Crystal  Case  Method  Remark  Result
Cl_ad on the Si-terminated NbSi₂(101̄2) slab already bearing 7.8 CH₃O adsorbates per nm²  cell cross-section 1.53 nm^2  optB88-vdW//rev-vdW-DF2  the same calculation in rev-vdW-DF2 missed its lab check on clean surfaces; the surface itself rearranges; the layer rearranges into a higher form than its reference, and a lower one may exist  adsorption energy (negative if bound) -2.97 eV; change in adsorption energy from the clean surface (positive if weaker) 0.70 eV
amorphous gallium-zinc oxide (2:1 Ga:Zn)  O atom (bonded to 3 Ga at 1.86 to 1.88 Å) (the highest in coupling of 3 such), undefected host, quenched structure no. 8  HSE06 on r2SCAN geometries  such values missed their lab check; a learned potential made the glass  quadrupole coupling C_Q of ¹⁷O 6.20 MHz